Simulation summary

formula, space group, theory, calculated bandgap [eV]
H7 K4 O18 P4 Ru2, P2_1/c, HSE06, 1.96